First-principles data

With r²SCAN molecular dynamics, we obtain for the recoil ejection of Ga from the surface of GaN(0001) with an Cl to top-Ga ratio of 3:4 (kick along the outward normal to Ga, 3 Ga-N and 2 Ga-Cl bonds to the surface, 2.12 Å below the highest atom, 1.05 nm² cell at 0 K) (remark: not checked against measurements) an estimated outward kinetic energy of the ejected GaCl3 after a recoil of 7.356 eV of 0.39 eV, an estimated outward kinetic energy of the ejected GaCl3 after a recoil of 7.761 eV of 0.66 eV, an estimated outward kinetic energy of the ejected GaCl3 after a recoil of 9.471 eV of 2.09 eV and an estimated outward kinetic energy of the ejected GaCl3 after a recoil of 14.39 eV of 5.17 eV.